According to r2SCAN, AcAsO4 (P2_1/c, monoclinic) has a mean Bader basin volume V_Bader of Ac of 20.9 Å^3, a mean Bader basin volume V_Bader of As of 7.7 Å^3 and a mean Bader basin volume V_Bader of O of 15.2 Å^3. At the r²SCAN+rVV10 level, C12H12Cl2CuN8O8 (C2/m, monoclinic) shows a Cl quadrupolar coupling magnitude of 2.33 MHz and a highest Cl NQR frequency of 1.19 MHz. At the r2SCAN level, Nb3Ga2 (P4/mbm, tetragonal) shows an Im ε_inter at ħω = 3 eV of 18 and an Im ε_inter at ħω = 5 eV of 10. At the r²SCAN+rVV10 level, C2H9Cl2N5 (P21/c) shows a me* of 3.00 mₑ. According to r2SCAN, Tl3Ag(SeO4)2 (P-3m1) has a NN Se–O separation of 1.64 Å, a NN Ag–O separation of 2.49 Å and a NN Tl–O separation of 2.62 Å. At the r2SCAN level, NaNbF6 (R-3) shows a NN Nb–F separation of 1.90 Å and a NN Na–F separation of 2.27 Å. According to r2SCAN, Cu2Zn4Al (Cmmm) has an average volume per atom of 13.4 A^3/atom. At the r2SCAN level, the 119Sn Mössbauer spectrum of LaMg2Sn2 (I4/mmm) shows a Sn IS vs. CaSnO3 or SnO2 of 1.94 mm/s, a quadrupole splitting ΔEQ of Sn of -1.32 mm/s, a Vzz at the Sn nucleus of 15.9 ×10²¹ V/m² and a tin electric field gradient (EFG) asymmetry parameter of 0.00. At the r2SCAN level, SrMg2InSn (I4mm, tetragonal) shows a Vzz at the Sn nucleus of 7.25 ×10²¹ V/m² and a tin electric field gradient (EFG) asymmetry parameter of 0.00. At the r²SCAN+SOC level, ZrMnAl2 (Cmcm, orthorhombic) shows a magnetocrystalline anisotropy K of 0.15 MJ/m³, a magnetocrystalline anisotropy (MCA) of 0.063 meV per magnetic atom, an anisotropy field Ba of 0.76 T, a κ (magnetic hardness) of 0.88, an upper limit of the energy product of 48 kJ/m³ and a magnetization due to electron spin of 0.49 T. At the r²SCAN+U level, Sr2YCo2GaO7 (Ima2, orthorhombic) shows a Vzz at the Co nucleus of 7.21 ×10²¹ V/m², a cobalt electric field gradient (EFG) asymmetry parameter of 0.97, a Co quadrupolar coupling magnitude of 73.2 MHz, a highest Co NQR frequency of 14.1 MHz, a Vzz at the Ga nucleus of -8.15 ×10²¹ V/m² and a gallium electric field gradient (EFG) asymmetry parameter of 0.14. According to r2SCAN, Ni4Pt7 (P-1, triclinic) has a formation energy of -0.09 eV per atom.